Computed values

reaction in which peracetic acid oxidizes the Si–Ge bond of the SiGe model cluster Si(OH)$_3$–GeH$_3$ in water, 3 more waters included explicitly, 1 mol dm⁻³ etchant, oxidation proceeds stepwise / PBE0-D3(BJ)/SMD//B3LYP-D4 (remark: this method missed its lab check; the change with temperature is unreliable; ωB97M-V's barriers for Ge and SiGe are far above those from measured etch rates) / log10 of the Eyring rate per bond in s⁻¹ (80 °C, 1 mol/L of etchant): -1.0
cleavage of the Si–H bond in SiH(SiH$_3$)$_2$-H (Si cluster model) by aqueous HF$_2$⁻, 1 further explicit water, etchant at 1 mol/L, associative path / PBE0-D3(BJ)/SMD//B3LYP-D4 (remark: this method missed its lab check; the change with temperature is unreliable; B3LYP-D4 and ωB97M-V disagree, so the saddle may be misplaced; with so few waters the separated reactants lie too high, so the etchant seems too reactive) / log10 of the Eyring rate per bond in s⁻¹ (80 °C, 1 mol/L of etchant): -1.5
aq. Br$_2$ oxidation of GeH$_2$(OH)-SGeH$_3$ (Ge-S bond, GeS$_2$ cluster model), 3 more waters included explicitly, 1 mol dm⁻³ etchant, oxidation proceeds stepwise / PBE0-D3(BJ)/SMD//B3LYP-D4 (remark: this method missed its lab check; the change with temperature is unreliable; the vibrations don't confirm a saddle; B3LYP-D4 and ωB97M-V disagree, so the saddle may be misplaced) / log10 of the Eyring rate per bond in s⁻¹ (80 °C, 1 mol/L of etchant): 7.3
the aqueous cleavage of the Si-Si bond of SiH2(SiH3)-SiH3 (a cluster model of silicon) by HF2⁻ with NH4⁺, 3 further explicit waters, etchant at 1 mol/L, its parts already together, associative path / LC-ωPBE-D3(BJ)/SMD//B3LYP-D4 (remark: this method missed its lab check; the change with temperature is unreliable) / log10 of the Eyring rate per bond in s⁻¹ (80 °C, 1 mol/L of preassociated etchant): -5.3
F⁻-induced Si–O bond scission in Si(OSiH$_3$)$_2$(CH$_3$)–OSiH$_3$ (low-k SiCOH cluster model) in aqueous solution, plus 3 explicit H2O, etchant conc. 1 M, proceeding associatively / r2SCAN-D4/SMD//B3LYP-D4 (remark: this method missed its lab check; the change with temperature is unreliable) / log10 of the Eyring rate per bond in s⁻¹ (80 °C, 1 mol/L of etchant): 0.0
Si-N bond breaking by H2O (aqueous, Si3N4 cluster model Si(OH)$_3$-NH$_2$), +3 explicit H2O, pure H2O, associative / LC-ωPBE-D3(BJ)/SMD//B3LYP-D4 (remark: this method missed its lab check; the change with temperature is unreliable; ωB97M-V's Si-N barriers are far below those from measured etch rates) / log10 of the Eyring rate per bond in s⁻¹ (80 °C, in pure water): 3.6 / log10 of the Eyring rate per bond in s⁻¹ (160 °C, in pure water): 3.7
Hf–O bond cleavage in Hf(OH)$_2$F-OHf(OH)$_3$ (a cluster model of HfO$_2$) by H$_3$PO$_4$ in aqueous solution, 1 M etchant, 3 more waters treated explicitly, bond from the metal to the incoming group forms first / LC-ωPBE-D3(BJ)/SMD//B3LYP-D4 (remark: this method missed its lab check; the change with temperature is unreliable; the metal has fewer neighbors than in many solids, so may react far more easily than its film; the metal may hold too few waters; ωB97M-V's barriers on metals are below measured ones; forms with a further bridge, which can be much lower, were left out) / log10 of the Eyring rate per bond in s⁻¹ (80 °C, 1 mol/L of etchant): 2.2 / log10 of the Eyring rate per bond in s⁻¹ (160 °C, 1 mol/L of etchant): 4.3
Si-N cleavage reaction in the SiN_x wet etch by aqueous HF (model cluster Si(NH$_2$)(OH)$_2$-NH$_2$), plus 3 explicit H2O, etchant conc. 1 M, proceeding associatively / PBE0-D3(BJ)/SMD//B3LYP-D4 (remark: this method missed its lab check; the change with temperature is unreliable; ωB97M-V's Si-N barriers are far below those from measured etch rates) / log10 of the Eyring rate per bond in s⁻¹ (80 °C, 1 mol/L of etchant): 8.0
Ge–O bond cleavage in Ge(OH)$_3$-OSi(OH)$_3$ (a cluster model of SiGe oxide) by aqueous OH⁻, plus 3 explicit H2O, etchant conc. 1 M, proceeding associatively / r2SCAN-D4/SMD//B3LYP-D4 (remark: this method missed its lab check; the change with temperature is unreliable) / log10 of the Eyring rate per bond in s⁻¹ (80 °C, 1 mol/L of etchant): 8.7
aqueous cleavage of the Sn-O bond of Sn(OH)3-OZn(OH)(H2O)2 (a cluster model of an oxide of In, Ga, Zn or Sn, such as IGZO or ITO) by OH⁻, hydrolysis in 1 M etchant with 3 extra explicit solvent waters / ωB97M-V/C-PCM//B3LYP-D4 (remark: this method missed its lab check; the change with temperature is unreliable; the metal has fewer neighbors than in many solids, so may react far more easily than its film; the metal may hold too few waters; ωB97M-V's barriers on metals are below measured ones; forms with a further bridge, which can be much lower, were left out) / log10 of the Eyring rate per bond in s⁻¹ (80 °C, 1 mol/L of etchant): 5.1
aqueous cleavage of the Si-O bond of Si(OSiH3)2(SiH3)-OSiH3 (a cluster model of silicon's native oxide) by F⁻, plus 3 explicit H2O, etchant conc. 1 M, proceeding associatively / LC-ωPBE-D3(BJ)/SMD//B3LYP-D4 (remark: this method missed its lab check; the change with temperature is unreliable) / log10 of the Eyring rate per bond in s⁻¹ (80 °C, 1 mol/L of etchant): -0.7
the aqueous cleavage of the Si-N bond of Si(OH)3-NHSiH3 (a cluster model of silicon nitride) by water (helped by H2SO4), 3 further explicit waters, etchant at 1 mol/L, its parts already together, associative path / r2SCAN-D4/SMD//B3LYP-D4 (remark: this method missed its lab check; the change with temperature is unreliable; ωB97M-V's Si-N barriers are far below those from measured etch rates) / log10 of the Eyring rate per bond in s⁻¹ (80 °C, 1 mol/L of preassociated etchant): 8.2 / log10 of the Eyring rate per bond in s⁻¹ (160 °C, 1 mol/L of preassociated etchant): 7.2
Al–N bond cleavage in Al(OH)$_2$(H$_2$O)-NHAl(OH)$_2$(H$_2$O) (a cluster model of AlN) by HF in aqueous solution, 1 M etchant, 3 more waters treated explicitly, bond from the metal to the incoming group forms first / PBE0-D3(BJ)/SMD//B3LYP-D4 (remark: this method missed its lab check; the change with temperature is unreliable; the metal has fewer neighbors than in many solids, so may react far more easily than its film; the metal may hold too few waters; ωB97M-V's barriers on metals are below measured ones; forms with a further bridge, which can be much lower, were left out) / log10 of the Eyring rate per bond in s⁻¹ (80 °C, 1 mol/L of etchant): 5.1
water attack on Si(GeH$_3$)(SiH$_3$)(OH)–H (molecular model of SiGe) with Si–H bond scission in the aqueous phase, in neat water with 3 additional explicit waters, direct route without adduct formation / PBE0-D3(BJ)/SMD//B3LYP-D4 (remark: this method missed its lab check; the change with temperature is unreliable) / log10 of the Eyring rate per bond in s⁻¹ (80 °C, in pure water): -2.9 / log10 of the Eyring rate per bond in s⁻¹ (160 °C, in pure water): -1.5
the aqueous cleavage of the Si-Si bond of Si(BH3⁻)(SiH3)(OH)-SiH3 (a cluster model of silicon with boron) by HF, 3 further explicit waters, etchant at 1 mol/L, direct path with no adduct / DLPNO-CCSD(T)/CBS//B3LYP-D4 plus ωB97M-V/SMD solvation (remark: this method missed its lab check; the change with temperature is unreliable) / log10 of the Eyring rate per bond in s⁻¹ (80 °C, 1 mol/L of etchant): -5.2
reaction of the HF$_2$⁻ ion with Si(GeH$_3$)$_2$F-H (a cluster model of SiGe) in water that breaks the Si-H bond, plus 3 explicit H2O, etchant conc. 1 M, proceeding associatively / LC-ωPBE-D3(BJ)/SMD//B3LYP-D4 (remark: this method missed its lab check; the change with temperature is unreliable; B3LYP-D4 and ωB97M-V disagree, so the saddle may be misplaced) / log10 of the Eyring rate per bond in s⁻¹ (80 °C, 1 mol/L of etchant): 0.1